Simulation summary

compound; functional; remark; result
film of cubic ScAuSn(100) on hexagonal CdS(10-10); r2SCAN+rVV10 with HSE06 band edges; -; "valence offset (film less substrate) 1.94 eV; conduction offset (film less substrate) -0.0927 eV"
cubic RhSi(110) deposited on orthorhombic LaInO3(100); r2SCAN+rVV10; this method failed a lab check: work of separation; work of separation 1.79 J/m²
junction between AlGaAs (Al fraction 0.3125) and GaAsP (P fraction 0.375) (substrate: GaAs(001)); HSE06 + spin-orbit coupling; -; "electron barrier from the first layer into the second -0.0411 eV; hole barrier from the first layer into the second -0.0713 eV; theoretical first layer's gap 1.72 eV; theoretical second layer's gap 1.61 eV"
film of Sr on a-Al2O3; r2SCAN with HSE06 band edges; "a learned potential made the glass; doubtful"; hole barrier 5.03 eV
BiLa on amorphous Al2O3; r²SCAN; "a learned potential made the glass; this method failed a lab check: effective work function on HfO₂"; effective work function 3.37 eV
tetragonal PaAs2(001) deposited on tetragonal Ta2B(001); r2SCAN+rVV10; -; "work of separation 4.06 J/m²; shortest distance across 2.78 Å; contact potential -0.319 eV"
hexagonal Ta4AlC3(0001) deposited on hexagonal Ru(0001); r2SCAN+rVV10; -; "work of separation 5.78 J/m²; shortest distance across 2.53 Å; contact potential -0.208 eV"
film of cubic BP(110) on monoclinic Cu2SiSe3(010); r2SCAN+rVV10 with HSE06 band edges; -; "valence offset (film less substrate) 0.148 eV; conduction offset (film less substrate) 0.685 eV"